DFT results

an isolated pair of neutral Cl and Co atoms, lowest electronic state found, relative to the separate atoms / scalar-relativistic PBE0 (remark: not checked against measurements) / interaction energy (1.1 Å apart) 36.07 eV / interaction energy (1.2 Å apart) 22.10 eV / interaction energy (1.3 Å apart) 12.91 eV / interaction energy (1.4 Å apart) 6.791 eV / interaction energy (1.5 Å apart) 2.732 eV / interaction energy (1.6 Å apart) -0.001 eV
lithium–gallium neutral-atom pair in isolation, most stable electronic state found, E = 0 for the dissociated atoms / scalar-relativistic r²SCAN (remark: not checked against measurements) / interaction energy (1.3 Å apart) 6.502 eV / interaction energy (1.4 Å apart) 4.491 eV / interaction energy (1.5 Å apart) 3.036 eV / interaction energy (1.6 Å apart) 1.981 eV / interaction energy (1.8 Å apart) 0.689 eV / interaction energy (2 Å apart) -0.142 eV
indium–tellurium neutral-atom pair in isolation, most stable electronic state found, E = 0 for the dissociated atoms / scalar-relativistic LDA (remark: not checked against measurements) / interaction energy (0.35 Å apart) 9355.0 eV / interaction energy (0.4 Å apart) 6518.9 eV / interaction energy (0.45 Å apart) 4734.6 eV / interaction energy (0.5 Å apart) 3514.5 eV / interaction energy (0.6 Å apart) 1990.3 eV / interaction energy (0.7 Å apart) 1158.0 eV
cobalt–cesium neutral-atom pair in isolation, most stable electronic state found, E = 0 for the dissociated atoms / scalar-relativistic r²SCAN (remark: not checked against measurements) / interaction energy (0.7 Å apart) 686.7 eV / interaction energy (0.8 Å apart) 415.1 eV / interaction energy (0.9 Å apart) 249.5 eV
yttrium–thallium neutral-atom pair in isolation, most stable electronic state found, E = 0 for the dissociated atoms / scalar-relativistic LDA (remark: not checked against measurements; lacks spin-orbit coupling, which matters here) / interaction energy (1.1 Å apart) 176.8 eV / interaction energy (1.2 Å apart) 117.0 eV / interaction energy (1.3 Å apart) 78.59 eV / interaction energy (1.4 Å apart) 53.28 eV / interaction energy (1.5 Å apart) 36.24 eV / interaction energy (1.6 Å apart) 24.57 eV
aluminum–germanium neutral-atom pair in isolation, most stable electronic state found, E = 0 for the dissociated atoms / scalar-relativistic MP2 (remark: not checked against measurements) / interaction energy (0.5 Å apart) 828.8 eV / interaction energy (0.6 Å apart) 485.6 eV / interaction energy (0.7 Å apart) 281.3 eV / interaction energy (0.8 Å apart) 165.7 eV / interaction energy (0.9 Å apart) 101.9 eV / interaction energy (1 Å apart) 65.53 eV
an isolated pair of neutral S and Sn atoms, lowest electronic state found, relative to the separate atoms / scalar-relativistic PBE0 (remark: not checked against measurements) / interaction energy (2 Å apart) -4.313 eV
an isolated pair of neutral Xe and La atoms, lowest electronic state found, relative to the separate atoms / scalar-relativistic r²SCAN (remark: not checked against measurements; r2SCAN's free La atom has a configuration that isn't the lowest in CCSD(T)) / interaction energy (1.2 Å apart) 170.7 eV / interaction energy (1.3 Å apart) 123.5 eV / interaction energy (1.4 Å apart) 89.81 eV / interaction energy (1.5 Å apart) 65.42 eV / interaction energy (1.6 Å apart) 47.41 eV / interaction energy (1.8 Å apart) 24.58 eV
nitrogen–cesium neutral-atom pair in isolation, most stable electronic state found, E = 0 for the dissociated atoms / scalar-relativistic ωB97M-V (remark: not checked against measurements) / interaction energy (1.8 Å apart) 0.611 eV / interaction energy (2 Å apart) -0.197 eV / interaction energy (2.2 Å apart) -1.028 eV
an isolated pair of neutral Zn and Te atoms, lowest electronic state found, relative to the separate atoms / scalar-relativistic Hartree-Fock (remark: not checked against measurements) / interaction energy (2.2 Å apart) 0.553 eV / interaction energy (2.4 Å apart) -0.169 eV
potassium–yttrium neutral-atom pair in isolation, most stable electronic state found, E = 0 for the dissociated atoms / scalar-relativistic MP2 (remark: not checked against measurements) / interaction energy (0.9 Å apart) 210.1 eV / interaction energy (1 Å apart) 139.1 eV / interaction energy (1.1 Å apart) 95.91 eV / interaction energy (1.2 Å apart) 66.54 eV / interaction energy (1.3 Å apart) 46.84 eV / interaction energy (1.4 Å apart) 33.51 eV
thallium–bismuth neutral-atom pair in isolation, most stable electronic state found, E = 0 for the dissociated atoms / scalar-relativistic ωB97M-V (remark: not checked against measurements; lacks spin-orbit coupling, which matters here) / interaction energy (2 Å apart) 5.314 eV / interaction energy (2.2 Å apart) 1.697 eV / interaction energy (2.4 Å apart) -0.172 eV / interaction energy (2.6 Å apart) -0.937 eV
sodium–titanium neutral-atom pair in isolation, most stable electronic state found, E = 0 for the dissociated atoms / scalar-relativistic PBE0 (remark: not checked against measurements) / interaction energy (0.125 Å apart) 11897.7 eV / interaction energy (0.15 Å apart) 8653.9 eV / interaction energy (0.2 Å apart) 4961.8 eV / interaction energy (0.25 Å apart) 3101.1 eV / interaction energy (0.3 Å apart) 2088.1 eV / interaction energy (0.35 Å apart) 1488.2 eV
hafnium–tungsten neutral-atom pair in isolation, most stable electronic state found, E = 0 for the dissociated atoms / scalar-relativistic r²SCAN (remark: not checked against measurements; lacks spin-orbit coupling, which matters here) / interaction energy (1.8 Å apart) 0.921 eV / interaction energy (2 Å apart) -2.163 eV / interaction energy (2.2 Å apart) -2.918 eV
an isolated pair of neutral C and Ga atoms, lowest electronic state found, relative to the separate atoms / scalar-relativistic ωB97M-V (remark: not checked against measurements) / interaction energy (0.125 Å apart) 8950.6 eV / interaction energy (0.15 Å apart) 6462.1 eV / interaction energy (0.2 Å apart) 3661.7 eV / interaction energy (0.25 Å apart) 2271.6 eV / interaction energy (0.3 Å apart) 1518.5 eV / interaction energy (0.35 Å apart) 1068.9 eV
copper–germanium neutral-atom pair in isolation, most stable electronic state found, E = 0 for the dissociated atoms / scalar-relativistic Hartree-Fock (remark: not checked against measurements) / interaction energy (0.25 Å apart) 9547.3 eV / interaction energy (0.3 Å apart) 6259.3 eV / interaction energy (0.35 Å apart) 4195.3 eV / interaction energy (0.4 Å apart) 2831.7 eV / interaction energy (0.45 Å apart) 1982.1 eV / interaction energy (0.5 Å apart) 1438.6 eV